Calculated properties

| Compound | Symmetry | Functional | Result |
|---|---|---|---|
| Bi4GeTe6S | P-3m1 | r2SCAN+rVV10 | 5s orbital population per Te atom (occupied states) 1.9; barycentre of the filled part of the Te 5s band referenced to the valence band edge E_v -10.85 eV; 5p orbital population per Te atom (occupied states) 4.3; barycentre of the filled part of the Te 5p band referenced to the valence band edge E_v -2.36 eV; 3p orbital population per S atom (occupied states) 4.7; barycentre of the filled part of the S 3p band referenced to the valence band edge E_v -2.84 eV |
| KZnBr3·2H2O | P21/c | DFT (r2SCAN) | bulk modulus B_0 14 GPa |